NaAuBr2 [R-3m, No. 166] / SCAN / effective mass of electrons 0.27 m_0
21R-silicon carbide, +0.75% [0001] uniaxial strain / PBEsol / effective mass of electrons 0.51 m_0; vs experimental value: unstrained SiC (phase not stated): electron mass = 0.6 m_e
InAl2N3 [Cc, No. 9], biaxial ε_∥ = +1.5%, (010) plane / LAK / effective mass of electrons 0.27 m_0
SrLaInO4 [I4mm, No. 107] / r2SCAN+rVV10 / effective mass of electrons 0.69 m_0
MgTaNbO6 [P-421m], +3% biaxial strain in the (100) plane / r2SCAN (remark: doubtful: the k-points may have missed a band edge, or a crossing of bands) / effective mass of electrons 1.71 m_0
Zn4SnSiO8 [I-4, No. 82], lattice fixed to that of Zn4GeSiO8 / PBEsol / effective mass of electrons 0.26 m_0
ordered Zr0.25Ti0.75O2 [Cm, No. 8], at 20 GPa / PBEsol (remark: doubtful) / effective mass of electrons 2.11 m_0
ordered Sc0.25Al0.75N [Cm, No. 8] / vdW-DF2 (remark: doubtful) / effective mass of electrons 1.10 m_0